Relaxed structures from a DFT study of these cases:
- an S vacancy with added F near the interface of amorphous Al2O3 on monolayer MoS2
- an S vacancy near the interface of amorphous Al2O3 on monolayer MoS2

They can include metastable forms and reference structures, such as a clean host or a free molecule. Learned potentials proposed many of the starting structures, and made any amorphous part.

A periodic cell (Al60FH8Mo16O94S32, net moment 1 μB), relaxed in HSE06+D3(BJ):
211
Lattice="12.6898 0 0 0 10.9897 0 0 0 19.6064" pbc="T T T"
S 3.757 1.583 1.607
S 6.929 1.586 1.609
S 10.097 1.585 1.609
S 2.17 4.332 1.618
S 5.342 4.325 1.609
S 8.512 4.327 1.607
S 11.69 4.331 1.6
S 0.587 7.079 1.592
S 3.765 7.066 1.598
S 6.927 7.074 1.61
S 10.089 7.084 1.6
S 2.175 9.819 1.605
S 5.349 9.824 1.604
S 8.511 9.827 1.607
S 11.664 9.822 1.617
S 0.566 1.594 1.659
Mo 2.172 0.663 3.144
Mo 5.343 0.665 3.143
Mo 8.512 0.667 3.147
Mo 10.104 3.422 3.145
Mo 2.173 6.167 3.14
Mo 5.341 6.154 3.148
Mo 8.515 6.157 3.143
Mo 11.687 6.17 3.125
Mo 0.576 8.905 3.135
Mo 3.765 8.897 3.133
Mo 6.931 8.911 3.147
Mo 11.676 0.662 3.152
Mo 0.581 3.432 3.164
Mo 3.756 3.413 3.151
Mo 6.929 3.414 3.152
Mo 10.092 8.91 3.15
S 0.579 1.583 4.687
S 3.754 1.57 4.674
S 6.927 1.58 4.687
S 10.101 1.59 4.678
S 2.173 4.345 4.689
S 5.34 4.324 4.688
S 8.519 4.329 4.69
S 11.685 4.363 4.666
S 0.58 7.076 4.672
S 3.757 7.075 4.682
S 6.93 7.077 4.678
S 10.103 7.076 4.673
S 2.172 9.799 4.652
S 5.339 9.823 4.679
S 8.513 9.827 4.691
S 11.686 9.819 4.684
H 8.14 7.208 6.809
H 2.826 0.081 6.952
O 11.251 3.381 7.294
H 3.225 2.272 7.351
H 9.139 0.436 7.452
O 2.267 2.492 7.467
O 2.087 10.801 7.497
O 4.924 2.144 7.666
O 11.469 6.431 7.685
O 8.384 7.018 7.722
O 0.471 8.728 7.726
O 10.389 9.135 7.731
O 9.34 1.317 7.786
O 6.309 10.166 7.763
O 12.272 0.574 7.869
O 6.566 4.763 7.915
F 3.974 9.211 7.914
Al 11.067 1.871 8.015
O 3.746 4.807 8.03
O 0.888 5.156 8.021
Al 11.84 4.729 8.146
O 2.405 7.303 8.122
Al 0.557 6.951 8.219
Al 10.112 7.5 8.185
Al 2.175 9.085 8.169
Al 11.871 9.821 8.235
Al 5.221 3.77 8.289
Al 5.651 0.789 8.446
Al 1.259 1.235 8.368
Al 2.119 3.993 8.48
O 5.479 7.274 8.547
Al 6.978 6.253 8.62
Al 3.851 6.465 8.659
Al 5.431 9.042 9.131
O 0.561 2.712 9.282
O 6.97 1.412 9.377
Al 8.792 1.594 9.544
O 4.752 10.867 9.641
O 10.678 1.973 9.77
O 2.214 0.945 9.869
O 11.502 4.664 9.886
O 10.03 7.14 9.88
O 0.08 7.209 9.941
O 2.004 9.374 9.947
O 11.99 9.931 10.029
O 5.322 3.638 10.107
O 2.738 3.708 10.118
O 6.836 9.314 10.244
O 9.32 0.066 10.25
O 7.484 6.29 10.321
O 3.619 6.208 10.429
Al 3.21 10.612 10.454
Al 1.755 2.411 10.743
O 8.256 2.905 10.654
Al 11.84 3.056 10.709
Al 11.426 6.254 10.712
O 4.47 8.687 10.711
Al 11.081 0.256 10.838
Al 6.496 2.489 10.784
Al 0.453 8.722 10.83
Al 3.973 4.557 11.084
Al 8.166 10.095 11.097
Al 8.89 7.157 11.301
O 12.446 1.263 11.408
Al 3.336 7.599 11.509
Al 5.639 9.915 11.636
O 0.581 3.361 11.837
Al 6.764 5.748 11.813
O 9.162 8.842 11.81
O 7.006 0.159 11.983
O 1.679 7.961 12.04
O 10.655 3.468 12.126
O 10.138 6.134 12.058
O 3.943 10.607 12.103
Al 8.915 3.309 12.213
O 2.521 1.817 12.319
O 5.251 5.069 12.291
O 12.496 5.75 12.259
O 11.992 8.443 12.307
O 5.949 2.413 12.472
O 10.572 10.847 12.539
O 2.833 4.503 12.603
O 7.641 4.428 12.671
O 7.718 6.888 12.753
Al 0.651 1.719 12.914
Al 10.511 9.143 13.037
Al 0.977 4.547 13.11
Al 10.949 4.956 13.1
Al 0.412 7.222 13.119
O 6.135 9.036 13.091
O 8.772 1.867 13.175
O 3.955 7.25 13.173
Al 3.068 0.135 13.512
Al 7.035 1.295 13.519
O 1.297 0.142 13.665
Al 10.276 1.126 13.689
Al 3.096 2.879 13.687
Al 6.014 3.901 13.694
Al 3.4 5.71 13.916
O 11.936 1.651 14.11
Al 8.081 5.773 14.076
O 1.543 6.004 14.098
Al 4.813 8.509 14.07
O 1.389 3.019 14.22
O 9.575 4.767 14.262
O 12.143 4.462 14.357
O 4.266 4.017 14.491
O 9.416 8.683 14.452
O 3.726 1.41 14.55
O 3.571 9.698 14.635
O 12.049 7.226 14.658
Al 7.421 9.209 14.692
O 6.899 10.962 14.725
O 6.775 2.652 14.753
O 6.522 5.324 14.761
O 11.638 9.838 14.886
Al 0.207 0.045 15.028
O 9.722 0.521 15.198
Al 12.521 2.92 15.417
O 5.937 8.358 15.404
O 3.695 6.101 15.644
Al 12.643 5.727 15.696
O 8.427 6.597 15.684
Al 10.05 7.233 15.755
Al 12.482 8.468 15.949
Al 9.818 4.423 16.018
Al 9.981 9.888 15.988
O 1.113 9.689 16.05
O 0.456 1.354 16.238
O 10.732 2.909 16.247
Al 2.852 9.668 16.244
Al 4.053 1.512 16.283
Al 4.237 4.524 16.355
O 10.908 5.761 16.379
O 8.19 9.688 16.362
Al 6.921 2.82 16.522
Al 6.996 5.566 16.534
Al 7.021 0.095 16.567
O 0.567 4.21 16.552
O 0.908 7.065 16.62
Al 9.784 1.478 16.663
O 3.265 3.032 16.706
O 8.236 4.189 16.738
O 10.847 8.44 16.749
O 5.682 1.376 16.819
Al 2.631 6.755 16.913
O 5.799 4.164 16.983
O 2.987 0.27 17.065
O 8.088 1.517 17.086
Al 5.505 8.18 17.087
O 3.582 8.299 17.127
O 10.502 0.078 17.467
Al 1.937 3.841 17.546
Al 1.367 0.837 17.623
O 6.227 6.742 17.58
O 5.914 9.867 17.628
O 2.878 5.274 17.831
H 11.274 10.921 18.033
H 5.333 10.337 18.229
O 1.545 2.407 18.542
O 0.384 10.845 18.63
H 0.685 10.103 19.147
H 1.059 2.383 19.38

A periodic cell (Al60FH8Mo16O94S32, charge -1), relaxed in HSE06+D3(BJ):
211
Lattice="12.6898 0 0 0 10.9897 0 0 0 19.6064" pbc="T T T"
S 3.724 1.54 1.614
S 6.895 1.541 1.616
S 10.061 1.543 1.616
S 2.137 4.287 1.628
S 5.307 4.277 1.615
S 8.475 4.285 1.615
S 11.656 4.288 1.604
S 0.553 7.037 1.592
S 3.729 7.021 1.595
S 6.891 7.03 1.61
S 10.05 7.042 1.604
S 2.138 9.781 1.604
S 5.315 9.782 1.599
S 8.474 9.785 1.612
S 11.629 9.782 1.618
S 0.536 1.557 1.66
Mo 2.139 0.622 3.15
Mo 5.309 0.617 3.148
Mo 2.139 6.124 3.14
Mo 5.306 6.112 3.146
Mo 8.476 6.117 3.15
Mo 11.652 6.13 3.126
Mo 0.542 8.863 3.134
Mo 3.73 8.855 3.125
Mo 6.89 8.865 3.147
Mo 8.476 0.623 3.154
Mo 11.645 0.622 3.155
Mo 0.548 3.39 3.171
Mo 3.723 3.368 3.159
Mo 6.894 3.369 3.159
Mo 10.069 3.381 3.151
Mo 10.057 8.868 3.152
S 0.548 1.542 4.694
S 3.723 1.524 4.684
S 6.89 1.534 4.695
S 10.069 1.547 4.681
S 2.14 4.306 4.696
S 5.306 4.285 4.694
S 8.483 4.289 4.698
S 11.649 4.327 4.668
S 0.546 7.037 4.672
S 3.723 7.037 4.681
S 6.886 7.032 4.683
S 10.067 7.034 4.677
S 2.139 9.755 4.652
S 5.298 9.771 4.681
S 8.472 9.779 4.695
S 11.653 9.777 4.684
H 2.926 0.054 7.093
H 8.023 7.952 7.234
O 11.299 3.351 7.286
H 9.049 0.51 7.399
H 3.303 2.262 7.417
O 2.329 2.486 7.498
O 2.078 10.792 7.462
O 4.948 2.144 7.694
O 11.478 6.4 7.676
O 8.345 7.187 7.729
O 0.461 8.71 7.72
O 10.402 9.118 7.705
O 6.258 10.197 7.721
O 9.356 1.338 7.781
O 12.296 0.557 7.872
O 6.603 4.785 7.895
Al 11.087 1.845 8.009
O 3.788 4.835 8.048
O 0.913 5.137 8.025
F 3.907 9.246 8.021
Al 11.871 4.703 8.14
O 2.401 7.296 8.126
Al 0.57 6.934 8.22
Al 10.127 7.488 8.167
Al 2.15 9.082 8.187
Al 11.87 9.813 8.231
Al 5.268 3.772 8.287
Al 5.746 0.723 8.381
Al 1.302 1.218 8.377
Al 2.18 4.003 8.478
O 5.498 7.312 8.524
Al 6.983 6.292 8.586
Al 3.881 6.51 8.667
Al 5.565 9.15 8.993
O 7.004 1.482 9.337
O 0.594 2.678 9.301
Al 8.796 1.602 9.534
O 10.7 1.959 9.764
O 4.878 10.934 9.767
O 2.283 0.913 9.869
O 11.527 4.639 9.878
O 10.05 7.112 9.858
O 0.083 7.196 9.939
O 1.957 9.384 9.953
O 11.965 9.915 10.024
O 2.764 3.717 10.133
O 5.36 3.687 10.109
O 9.322 0.067 10.238
O 7.51 6.272 10.291
O 6.852 9.23 10.301
O 3.646 6.233 10.44
Al 3.286 10.534 10.448
Al 1.808 2.385 10.732
Al 6.51 2.488 10.748
O 8.283 2.917 10.658
Al 11.875 3.029 10.698
Al 11.432 6.231 10.693
O 4.4 8.754 10.682
Al 11.076 0.255 10.825
Al 0.45 8.721 10.822
Al 4.001 4.583 11.079
Al 8.17 10.08 11.074
Al 8.897 7.156 11.268
O 12.453 1.246 11.41
Al 3.34 7.623 11.513
Al 5.643 9.948 11.563
O 0.608 3.346 11.831
Al 6.782 5.749 11.777
O 9.192 8.834 11.78
O 7.041 0.177 11.96
O 10.139 6.12 12.036
O 1.673 7.946 12.043
O 10.679 3.458 12.121
O 3.945 10.598 12.145
Al 8.936 3.314 12.206
O 12.498 5.745 12.249
O 2.546 1.824 12.326
O 5.273 5.089 12.286
O 11.993 8.45 12.303
O 5.971 2.424 12.449
O 10.573 10.854 12.532
O 2.834 4.54 12.62
O 7.66 4.439 12.667
O 7.723 6.893 12.729
Al 0.659 1.719 12.904
Al 10.506 9.149 13.011
Al 0.976 4.547 13.098
Al 10.958 4.952 13.085
Al 0.392 7.227 13.109
O 6.139 9.075 13.064
O 8.79 1.883 13.181
O 3.939 7.272 13.212
Al 3.073 0.163 13.524
Al 7.05 1.299 13.487
Al 6.053 3.906 13.646
O 1.304 0.156 13.669
Al 10.291 1.133 13.681
Al 3.101 2.892 13.674
Al 3.347 5.75 13.945
Al 4.808 8.579 14.037
O 11.95 1.657 14.108
Al 8.089 5.782 14.055
O 1.506 6.022 14.109
O 1.402 3.034 14.217
O 9.587 4.773 14.25
O 12.146 4.461 14.346
O 4.314 4.005 14.44
O 9.416 8.706 14.426
O 3.702 1.443 14.587
O 12 7.229 14.646
O 6.794 2.665 14.735
Al 7.407 9.226 14.65
O 3.575 9.738 14.662
O 6.893 10.982 14.706
O 6.53 5.328 14.763
O 11.65 9.847 14.886
Al 0.214 0.058 15.03
O 9.733 0.523 15.187
Al 12.546 2.931 15.413
O 5.924 8.367 15.374
Al 12.663 5.735 15.68
O 3.598 5.984 15.732
O 8.458 6.605 15.655
Al 10.097 7.223 15.704
Al 12.48 8.486 15.942
Al 9.852 4.421 16.001
Al 9.97 9.881 15.966
O 1.114 9.71 16.058
O 0.464 1.368 16.239
O 10.753 2.905 16.243
Al 4.374 4.457 16.199
Al 4.041 1.545 16.317
Al 2.851 9.682 16.263
O 8.175 9.696 16.334
O 10.931 5.755 16.376
Al 7.015 0.104 16.542
Al 6.961 2.825 16.501
O 0.6 4.221 16.528
Al 7.05 5.584 16.526
O 0.891 7.102 16.584
Al 9.799 1.475 16.653
O 8.275 4.195 16.726
O 10.838 8.442 16.731
O 5.686 1.399 16.808
O 3.313 3.123 16.752
O 5.859 4.171 16.989
Al 2.585 6.745 17.012
O 2.983 0.296 17.091
O 8.1 1.516 17.07
Al 5.504 8.184 17.058
O 3.581 8.288 17.116
O 10.495 0.07 17.462
Al 1.356 0.866 17.637
Al 1.951 3.928 17.592
O 6.256 6.759 17.55
O 5.902 9.875 17.6
H 11.266 10.908 18.028
O 2.624 5.415 18.112
H 5.339 10.333 18.226
O 1.55 2.44 18.535
O 0.371 10.859 18.625
H 0.684 10.175 19.212
H 1.092 2.424 19.387

A periodic cell (Al60FH8Mo16O94S32, charge -2, net moment 1 μB), relaxed in HSE06+D3(BJ):
211
Lattice="12.6898 0 0 0 10.9897 0 0 0 19.6064" pbc="T T T"
S 3.505 1.683 1.546
S 6.679 1.66 1.526
S 5.103 4.364 1.459
S 8.273 4.425 1.525
S 11.444 4.435 1.545
S 1.894 4.456 1.546
S 0.338 7.178 1.514
S 3.531 7.167 1.499
S 6.739 7.206 1.467
S 9.863 7.197 1.527
S 5.066 9.924 1.529
S 8.261 9.926 1.542
S 0.315 1.711 1.608
S 9.854 1.683 1.551
S 1.952 9.934 1.552
S 11.424 9.936 1.56
Mo 5.174 6.213 2.919
Mo 6.673 3.5 3.05
Mo 1.916 6.294 3.042
Mo 8.273 6.271 3.047
Mo 1.923 0.776 3.089
Mo 5.091 0.756 3.07
Mo 8.257 0.763 3.076
Mo 11.432 0.77 3.103
Mo 0.332 3.548 3.116
Mo 3.502 3.533 3.063
Mo 9.853 3.527 3.077
Mo 11.442 6.278 3.064
Mo 0.343 9.009 3.07
Mo 3.499 8.995 3.057
Mo 6.658 9.012 3.07
Mo 9.848 9.013 3.086
F 3.264 7.289 4.282
S 0.34 1.696 4.641
S 3.517 1.696 4.606
S 6.668 1.683 4.613
S 9.836 1.695 4.612
S 8.249 4.438 4.595
S 1.952 4.491 4.612
S 5.089 4.481 4.564
S 11.423 4.471 4.617
S 0.351 7.184 4.604
S 6.627 7.158 4.571
S 9.847 7.178 4.605
S 1.935 9.909 4.604
S 5.064 9.893 4.614
S 8.245 9.921 4.62
S 11.446 9.917 4.625
H 8.296 6.956 6.823
S 3.803 8.108 6.822
H 9.024 1.47 7.014
H 2.936 10.804 6.95
O 11.481 3.282 7.278
H 3.348 2.216 7.491
O 2.363 2.466 7.538
O 8.547 6.801 7.737
O 10.52 8.993 7.75
O 2.348 10.699 7.699
O 9.516 1.399 7.828
O 4.887 2.084 7.802
O 11.567 6.309 7.77
O 0.563 8.591 7.798
O 12.427 0.473 7.9
O 6.762 4.537 8.002
O 5.735 10.119 7.961
Al 11.268 1.819 8.101
O 3.933 4.796 8.072
O 1.01 5.096 8.066
Al 11.984 4.623 8.189
Al 10.225 7.384 8.241
Al 2.263 8.909 8.26
Al 11.971 9.725 8.279
Al 1.415 1.157 8.436
Al 5.347 3.663 8.424
Al 0.622 6.862 8.434
Al 2.337 4.028 8.463
Al 5.624 0.701 8.59
Al 4.004 6.538 8.574
Al 7.187 6.023 8.697
O 5.8 7.112 8.66
O 2.345 7.17 8.924
Al 5.755 8.828 9.086
O 7.089 1.376 9.235
O 0.585 2.573 9.379
Al 8.839 1.528 9.528
O 10.759 1.882 9.829
O 2.394 0.962 9.921
O 11.578 4.569 9.926
O 10.026 7.031 9.93
O 1.976 9.477 10.022
O 12.661 7.201 10.058
O 12.002 9.879 10.074
O 5.418 3.501 10.242
O 2.794 3.757 10.151
O 9.388 10.978 10.235
O 5.011 0.421 10.306
O 7.616 6.119 10.415
O 4.419 8.874 10.385
O 6.928 9.255 10.365
O 4.049 6.185 10.476
Al 3.344 10.582 10.512
O 8.248 2.709 10.748
Al 1.876 2.408 10.769
Al 11.926 2.956 10.764
Al 11.419 6.152 10.762
Al 11.115 0.211 10.867
Al 6.448 2.08 10.861
Al 0.507 8.711 10.874
Al 4.12 4.518 11.106
Al 8.273 10.053 11.151
Al 3.406 7.617 11.318
Al 8.925 7.093 11.372
O 12.467 1.191 11.512
Al 5.708 10.099 11.557
O 7.152 0.274 11.947
O 0.668 3.294 11.891
Al 6.81 5.653 11.878
O 9.245 8.778 11.869
O 1.752 7.838 11.971
O 10.186 6.092 12.144
Al 8.951 3.229 12.218
O 10.701 3.422 12.167
O 3.904 10.323 12.236
O 12.539 5.678 12.307
O 2.61 1.747 12.371
O 12.115 8.465 12.419
O 5.306 5.016 12.458
O 5.975 2.343 12.608
O 2.928 4.439 12.63
O 10.568 10.812 12.582
O 7.726 4.373 12.753
O 7.732 6.845 12.816
Al 0.725 1.671 12.953
O 6.217 9.162 13.025
Al 1.075 4.51 13.145
Al 0.508 7.163 13.113
O 4.047 7.305 13.056
Al 10.592 9.11 13.088
Al 11.011 4.894 13.159
O 8.853 1.87 13.298
Al 3.098 0.088 13.563
Al 7.128 1.302 13.601
O 1.34 0.105 13.731
Al 10.345 1.094 13.742
Al 3.186 2.833 13.724
Al 6.085 3.834 13.772
Al 3.57 5.726 13.822
Al 4.857 8.601 13.943
Al 8.148 5.718 14.123
O 1.652 5.995 14.075
O 12.002 1.614 14.172
O 1.472 2.98 14.266
O 12.223 4.418 14.415
O 9.664 4.749 14.351
O 9.481 8.647 14.491
O 3.778 1.351 14.607
O 4.352 3.933 14.556
O 12.089 7.159 14.697
Al 7.475 9.187 14.673
O 3.619 9.68 14.711
O 6.603 5.264 14.835
O 6.979 10.944 14.756
O 6.875 2.624 14.856
O 11.696 9.798 14.93
Al 0.252 0.018 15.083
O 9.797 0.474 15.253
O 5.975 8.333 15.309
Al 12.598 2.885 15.457
O 3.804 6.079 15.589
Al -0.001 5.681 15.747
O 8.509 6.55 15.735
Al 10.138 7.172 15.769
Al 12.541 8.425 15.965
Al 10.027 9.831 16.027
Al 9.881 4.384 16.098
O 1.158 9.657 16.114
O 0.519 1.327 16.289
Al 4.119 1.467 16.328
O 10.796 2.866 16.317
Al 4.313 4.491 16.349
Al 2.899 9.637 16.295
O 8.234 9.642 16.384
O 10.982 5.713 16.466
Al 7.082 0.057 16.594
Al 6.986 2.789 16.613
O 0.636 4.175 16.603
Al 7.07 5.527 16.582
O 0.984 7.022 16.622
Al 9.847 1.429 16.717
O 3.344 2.983 16.761
O 8.308 4.155 16.842
Al 2.718 6.716 16.846
O 10.911 8.389 16.78
O 5.745 1.335 16.879
Al 5.55 8.141 16.998
O 3.045 0.232 17.135
O 5.858 4.135 17.05
O 3.642 8.252 17.129
O 8.152 1.468 17.151
O 10.545 0.02 17.529
Al 2.024 3.812 17.569
O 6.283 6.737 17.563
O 5.947 9.815 17.59
Al 1.43 0.819 17.672
O 2.978 5.25 17.782
H 11.342 10.876 18.066
H 5.352 10.265 18.192
O 1.605 2.394 18.585
O 0.398 10.848 18.652
H 0.69 10.107 19.178
H 1.023 2.4 19.361

A periodic cell (Al60FH8Mo16O94S32, charge -2, net moment 3 μB), relaxed in HSE06+D3(BJ):
211
Lattice="12.6898 0 0 0 10.9897 0 0 0 19.6064" pbc="T T T"
S 5.112 4.605 1.444
S 3.522 1.905 1.52
S 6.716 1.907 1.5
S 9.879 1.905 1.54
S 11.453 4.645 1.536
S 1.895 4.653 1.518
S 8.291 4.653 1.512
S 0.322 7.394 1.52
S 3.521 7.41 1.504
S 6.749 7.431 1.456
S 9.873 7.417 1.522
S 5.144 10.185 1.476
S 8.303 10.157 1.522
S 0.322 1.908 1.599
S 1.95 10.12 1.562
S 11.431 10.148 1.559
Mo 5.174 6.451 2.912
Mo 5.132 0.999 3.038
Mo 6.69 3.735 3.03
Mo 3.515 3.752 3.04
Mo 1.886 6.471 3.037
Mo 8.281 6.496 3.034
Mo 3.635 9.269 3.024
Mo 6.708 9.252 3.046
Mo 1.946 0.993 3.065
Mo 8.283 0.994 3.058
Mo 11.444 0.98 3.101
Mo 0.344 3.745 3.1
Mo 9.866 3.744 3.068
Mo 11.438 6.48 3.064
Mo 0.314 9.203 3.08
Mo 9.862 9.239 3.084
F 3.196 7.503 4.296
S 5.096 4.711 4.544
S 6.643 7.394 4.55
S 1.99 10.119 4.55
S 0.364 1.897 4.626
S 3.542 1.915 4.573
S 6.692 1.924 4.588
S 9.849 1.916 4.605
S 1.958 4.676 4.604
S 8.259 4.664 4.579
S 11.436 4.668 4.609
S 0.332 7.377 4.599
S 9.845 7.394 4.599
S 11.447 10.135 4.635
S 5.153 10.169 4.598
S 8.272 10.156 4.608
H 2.354 10.694 6.712
H 8.332 6.807 6.808
S 4.033 8.373 6.916
H 8.943 1.467 7.015
O 11.411 3.243 7.282
H 3.296 2.115 7.467
O 2.331 2.398 7.544
O 8.546 6.713 7.742
O 2.245 10.685 7.671
O 9.444 1.336 7.818
O 4.878 1.969 7.81
O 11.559 6.265 7.756
O 0.543 8.568 7.77
O 10.492 8.952 7.767
O 12.358 0.443 7.891
O 6.761 4.421 8.007
O 5.697 9.942 8.011
Al 11.185 1.769 8.069
O 3.931 4.722 8.082
O 0.98 5.011 8.062
Al 11.954 4.567 8.186
Al 10.215 7.337 8.236
Al 2.238 8.911 8.227
Al 0.602 6.802 8.335
Al 11.947 9.69 8.262
Al 1.346 1.117 8.439
Al 5.334 3.553 8.412
Al 2.31 3.952 8.462
O 2.381 7.095 8.504
Al 5.587 0.577 8.594
Al 7.211 5.898 8.696
Al 4.016 6.423 8.659
O 5.786 6.967 8.73
Al 5.785 8.683 9.193
O 7.056 1.24 9.26
O 0.575 2.529 9.384
Al 8.812 1.436 9.53
O 10.739 1.819 9.817
O 2.32 0.847 9.93
O 11.566 4.519 9.926
O 10.082 7.013 9.938
O 0.077 7.108 10.023
O 2.069 9.31 10.004
O 2.79 3.666 10.143
O 12.055 9.823 10.064
O 5.394 3.419 10.23
O 9.395 10.901 10.244
O 4.971 0.295 10.296
O 7.672 6.032 10.4
O 6.975 9.162 10.397
O 3.864 6.138 10.487
O 4.503 8.739 10.506
Al 3.323 10.524 10.548
O 8.224 2.633 10.735
Al 11.915 2.897 10.75
Al 1.857 2.33 10.769
Al 11.469 6.108 10.758
Al 11.128 0.143 10.862
Al 6.435 2.018 10.861
Al 0.524 8.628 10.869
Al 4.091 4.451 11.11
Al 8.293 9.989 11.194
Al 8.965 7.039 11.374
Al 3.435 7.581 11.449
O 12.472 1.133 11.499
Al 5.701 9.99 11.587
O 0.659 3.234 11.888
Al 6.859 5.568 11.862
O 9.268 8.717 11.903
O 7.132 0.19 11.962
O 1.762 7.816 12.025
O 10.214 6.025 12.128
Al 8.947 3.145 12.204
O 10.694 3.35 12.159
O 12.562 5.623 12.301
O 3.873 10.246 12.255
O 2.614 1.691 12.36
O 5.33 4.958 12.387
O 12.105 8.378 12.389
O 5.963 2.276 12.603
O 2.928 4.384 12.629
O 10.583 10.752 12.58
O 7.737 4.292 12.755
O 7.759 6.77 12.799
Al 0.723 1.612 12.951
Al 1.073 4.443 13.142
Al 11.012 4.825 13.149
Al 0.505 7.104 13.133
O 4.06 7.219 13.132
O 6.207 9.077 13.06
Al 10.62 9.057 13.125
O 8.844 1.789 13.285
Al 3.101 0.013 13.598
Al 7.116 1.233 13.61
O 1.342 0.046 13.724
Al 10.346 1.033 13.74
Al 3.189 2.77 13.719
Al 6.082 3.781 13.759
Al 3.534 5.647 13.88
Al 4.876 8.521 14.016
Al 8.154 5.659 14.126
O 1.649 5.918 14.092
O 12.002 1.557 14.161
O 1.475 2.916 14.258
O 9.669 4.697 14.347
O 12.223 4.355 14.404
O 4.342 3.904 14.544
O 9.477 8.587 14.514
O 3.784 1.297 14.609
O 12.114 7.106 14.694
Al 7.498 9.127 14.722
O 3.634 9.62 14.744
O 6.862 2.567 14.847
O 6.599 5.212 14.818
O 6.984 10.879 14.774
O 11.695 9.726 14.898
Al 0.255 10.935 15.078
O 9.804 0.415 15.253
O 5.997 8.281 15.367
Al 12.6 2.821 15.454
O 3.794 6.024 15.626
Al 0.009 5.62 15.743
O 8.497 6.496 15.738
Al 10.122 7.121 15.792
Al 12.552 8.356 15.976
Al 10.037 9.782 16.046
Al 9.886 4.325 16.092
O 1.163 9.585 16.082
O 0.517 1.26 16.276
Al 4.116 1.407 16.341
O 10.8 2.808 16.308
Al 2.898 9.578 16.328
Al 4.304 4.437 16.376
O 8.248 9.592 16.412
O 10.983 5.661 16.454
Al 7.081 -0.001 16.62
Al 6.987 2.728 16.607
O 0.641 4.113 16.593
Al 7.063 5.465 16.579
O 0.986 6.956 16.636
Al 9.853 1.372 16.72
O 3.339 2.929 16.752
O 8.307 4.096 16.821
O 10.921 8.336 16.781
O 5.747 1.279 16.879
Al 2.717 6.659 16.894
O 5.86 4.073 17.038
O 3.031 0.183 17.135
O 8.157 1.414 17.148
Al 5.554 8.083 17.054
O 3.644 8.194 17.16
O 10.563 10.954 17.518
Al 2.019 3.752 17.579
O 6.28 6.66 17.577
O 5.957 9.757 17.628
Al 1.415 0.771 17.677
O 2.982 5.18 17.802
H 11.354 10.815 18.068
H 5.455 10.167 18.336
O 1.594 2.337 18.578
O 0.374 10.752 18.585
H 1.028 2.352 19.374
H 0.664 10.257 19.352
